DFT results

Calculations on CaNi3Zn2 (P6/mmm) with r²SCAN yield a volume of 14.5 Å³ per atom.
Calculations on GaCr3Te6 (No. 156) with r2SCAN+rVV10 yield a volume of 27.3 Å³ per atom.